Compound; System; Method; Remark; Shortest O–Al bond [Å]; Maximum O–Al bond length [Å]; Distance from surface O to the bonded Si atom of the adsorbate [Å]
hydroxylated α-Al2O3(0001), with 15.3 bridging OH per nm²; "surface O atom (bonded to 2 Al, and to Si of the adsorbate; level with the adsorbate-free surface's top heavy atom; one of 2 alike) beside the adsorbed product of the step O-H* + O-SiHCl2* → (O)2SiHCl* + HCl (earlier: SiHCl3 binds at O-H and loses Cl as HCl), coverage 0.73 per nm²"; r2SCAN+rVV10; the product may have lower forms; 1.84; 2.03; 1.62